First-principles data

W (wolfram) (space group #229), ordered substitutional alloy with Se occupying 1/16 of the W sites, W15Se (Pm-3m), neutral cell; r²SCAN (remark: good to about 1 Å³); (V_alloy − V_host) per Se atom: -0.2 Å3